amorphous In-Ga oxide (In:Ga = 3:1), O atom (bonded to 3 In and 1 Ga at 1.91 to 2.36 Å), defect-free, quenched sample 1 by HSE06 on r2SCAN geometries (remark: such values missed their lab check; a learned potential made the glass) => ¹⁷O quadrupole coupling C_Q (eQV_zz/h) 3.83 MHz
reaction MoOCl3(g) → MoOCl2(g) + Cl(g) by ωB97M-V//ωB97X-D3(BJ) (remark: not checked against measurements) => bond dissociation energy (BDE) at 0 K 3.22 eV
polar orthorhombic (Pca21) HfO2 with Mg on 3.12% of the cation sites and compensating vacancies on 1.56% of the O sites, in-plane cell vectors of the polar phase's (001) plane scaled by -2% biaxial strain, own orientation of lowest energy, one special quasi-random Hf31MgO63 cell by r2SCAN+rVV10 (remark: not checked against measurements) => theoretical E_gap (counting any defect levels) 4.22 eV
an O vacancy in amorphous In-Ga oxide (In:Ga = 1:2), 180-atom sample no. 1 by DFT-r2SCAN (remark: a learned potential made the glass; not checked against measurements) => average relative energy across all O sites, each only locally relaxed, with the most stable configuration found as zero, charge +2 1.74 eV, width (σ) of the energy distribution over all O sites, q = +2, each only locally relaxed 0.84 eV
RuAl (ruthenium monoaluminide) in Pm-3m, anti-phase boundary on the (110) plane, displacement vector 1/2[1-11], after lateral sliding from the ideal structure, 3% compressive strain normal to the plane, including work against that constant stress by PBEsol on r2SCAN geometries (remark: the same calculation in r2SCAN missed its lab check) => fault energy per unit area 789 mJ/m²
amorphous In-Ga-Zn oxide (In:Ga:Zn = 10:1:1), In atom (neighbours O at 2.10, 2.10, 2.10 and 2.10 Å; nearest metal Ga at 3.26 Å; 3.96 Å from the defect) at an O vacancy holding one H (charge 0; as H on metal; the missing O was bonded to 3 In; nearest metals In at 2.1 Å, In at 2.1 Å, In at 3.1 Å, In at 3.7 Å and Ga at 3.7 Å) by HSE06 on r2SCAN geometries (remark: a learned potential made the glass; it may ionize in a larger cell; this form is never the stable one in HSE06) => Ns↑ − Ns↓ in the atom's PAW sphere 0.006 electrons, p spin population ρp inside the atom's PAW sphere 0.001 electrons, net spin of d character in the atom's projector augmented-wave sphere 0.000 electrons
a-InGaZnO4 (cooling rate 270 K/ps), Ga atom (bonded to 4 O; 2.76 Å from the defect) at interstitial H (charge -1; as a hydroxyl; nearest metals Zn at 2.4 Å, Ga at 2.4 Å, Ga at 2.8 Å, Ga at 3.4 Å and Ga at 3.6 Å) by DFT-r2SCAN (remark: not checked against measurements; a learned potential made the glass; metals trap two of the electrons, and in HSE06 such forms are almost never as stable as charge +1; includes a lasting rearrangement of the glass; without the cell's charged background, about 0.2 eV higher per unit of positive charge; with the core hole its sign may differ) => initial-state Ga 1s core-level binding energy shift relative to the Ga average in the defect-free film -0.26 eV, initial-state gallium 1s core-electron binding energy minus that of the same atom without the defect -0.08 eV
pristine Ru(0001), reaction Ti(NMe2)4 → C8H23N4Ti* + H* (by C-H scission; Ti(NMe2)4 = tetrakis(dimethylamido)titanium) at a full inhibitor layer of butanethiol (bound by BuSH → C4H9S* + ½ H2; 5.7 per nm²), less one molecule per cell,, 1.57 nm² supercell by r2SCAN+rVV10 (remark: an unconfirmed saddle) => transition-state C–H distance (reacting atoms) 1.85 Å, transition-state H–Ru distance (reacting atoms) 1.79 Å, transition-state C–Ru distance (reacting atoms) 3.18 Å
ZnO (P63mc) with In on 2.78% of the Zn sites (1.2×10²¹ cm⁻³), periodic array of neutral dopants, at the undoped r2SCAN lattice, no spin-orbit coupling by LAK on r2SCAN geometries (remark: the same calculation in HSE06 missed its lab check) => theoretical energy gap change of the dopant-free host with an equal number of excess electrons in a homogeneous neutralizing background -0.009 eV, blue shift of the absorption edge of the undoped host at the same electron concentration in jellium 1.313 eV, optical effective mass m*_opt of the dopant-free host with as many extra electrons and a uniform neutralizing background 0.469 mₑ, Drude plasma frequency of the pristine host with the same electron concentration and a uniform compensating background 1.86 eV
wurtzite GaN with Be on 8.33% of the cation sites and O on 8.33% of the anion sites, stress-free, one quasi-random Ga44Be4N44O4 cell, single domain by r2SCAN+rVV10 (remark: not checked against measurements) => elastic stiffness C11 320 GPa, elastic stiffness C12 112 GPa, elastic stiffness C13 88 GPa, elastic stiffness C33 393 GPa, elastic stiffness C44 92 GPa
bare β-Si3N4(0001), C atom (bonded to 3 H and Si; one of 3 alike) of intact adsorbed SiMe3Cl, coverage 0.67 per nm² by r2SCAN ΔSCF on r2SCAN+rVV10 geometries (remark: not checked against measurements; the surface is metastable, as it has a lower form; at best metastable, as a reacted form is lower) => C 1s XPS chemical shift vs. C bonded to 3 H and one Si in gas-phase TMCS 0.47 eV, initial-state part of the C 1s shift (relative to C bonded to 3 H and Si in gaseous SiMe3Cl) 1.36 eV, final-state (screening) part of the C 1s shift (relative to C bonded to 3 H and Si in gaseous SiMe3Cl) -0.89 eV
amorphous-phase Ga2O3, O atom (bonded to 3 Ga at 1.80 to 2.02 Å), quenched, defect-free, sample ID 1 by HSE06 on r2SCAN geometries (remark: such values missed their lab check; a learned potential made the glass; the sign means little, as η is near 1) => ¹⁷O quadrupole coupling C_Q (eQV_zz/h) 5.44 MHz
C at the Σ7(321)[-111] symmetric tilt GB in bcc W, solute coverage 1.06 atoms/nm² by DFT-r2SCAN (remark: this method missed its lab check) => E_seg at the most stable site (reference: most stable site in bulk W, negative = bound) -2.29 eV
LaAlO3 perovskite, epitaxial (001) film at +3% misfit strain, orthorhombic Imma by DFT (LDA) (remark: not checked against measurements) => theoretical E_gap 3.41 eV
the gas-phase dissociative electron attachment e⁻ + RuCp(CO) → Ru(CO) + Cp⁻ by B2GP-PLYP-D3(BJ)//ωB97X-D3(BJ) (remark: not checked against measurements) => thermochemical onset at 0 K 1.90 eV
isolated neutral K–Pt atom pair, lowest state found, referenced to the free atoms by scalar-relativistic PBE0 (remark: not checked against measurements; lacks spin-orbit coupling, which matters here) => interaction energy ΔE_int at 1 Å 144.8 eV, interaction energy ΔE_int at 1.1 Å 91.14 eV, interaction energy ΔE_int at 1.2 Å 57.62 eV, interaction energy ΔE_int at 1.3 Å 36.11 eV, interaction energy ΔE_int at 1.4 Å 22.19 eV, interaction energy ΔE_int at 1.5 Å 13.23 eV
Cu (copper) in Fm-3m, vacancy-trapped nitrogen by DFT-r2SCAN (remark: not checked against measurements) => log10 of the vacancy-to-host-atom ratio at which half of the nitrogen is trapped at 100 °C -5.9, log10 of the vacancy-to-host-atom ratio at which half of the nitrogen is trapped at 400 °C -3.7, log10 of the vacancy-to-host-atom ratio at which half of the nitrogen is trapped at 800 °C -2.7
ZrN (zirconium(III) nitride) in Fm-3m, sodium diffusion via vacancies, substitutional on the Zr site, paired with V_Zr by RPBE on r2SCAN geometries (remark: the same calculation in r2SCAN missed its lab check) => Ea for diffusion at constant cv 3.62 eV
alpha-quartz silicon(IV) oxide, B_Si, spin state with total moment 1 μB for defect charge 0 and 0 μB for defect charge -1 by HISS => mass-weighted atomic displacement between the relaxed 0 and -1 charge states 4.54 amu^½ Å, largest atom displacement on changing charge state, 0/-1 0.64 Å
α-Al2O3(0001), hydroxylated, 15.3 bridging OH groups/nm², reaction O-H* + RuCp2 → O-Ru(C5H5)* + CpH (first ligand exchange), 1.37 nm² surface cell by HSE06-D3(BJ)//r2SCAN+rVV10 (remark: r2SCAN+rVV10 missed its lab check on barriers; a lower path may exist) => activation energy with respect to the adsorbed reactant 3.77 eV, ETS − E(separated reactants) 2.84 eV, reverse barrier from the adsorbed products 0.21 eV
gas-phase reaction BH2Br → BH + HBr by PBE0-D3(BJ) (remark: not checked against measurements; the saddle lies below the separated products) => Δ‡H at 298 K (one step) 430.5 kJ mol⁻¹, single-step entropy of activation, ΔS‡, at 298 K and 1 bar 28 J/(mol K)
surface reaction CNH2_ads → CNH_ads + H_ads on NiSi(111), Ni/Si termination by rev-vdW-DF2 (remark: this method missed its lab check) => reaction barrier measured from the adsorbed reactant 0.80 eV
the gas-phase dissociation Zn(OMe) → Zn + OCH3 by B2GP-PLYP-D3(BJ)//ωB97X-D3(BJ) (remark: not checked against measurements) => bond dissociation energy (BDE) at 0 K 1.19 eV
gaseous ZnEt2, name: diethylzinc (DEZ) by CCSD(T)//ωB97X-D3(BJ) => VIE 8.71 eV